Simulation summary

r2SCAN gives Ca1 Co1 Ni1 Si2 in I-4m2 a cell volume per atom of 15 Å³ per atom.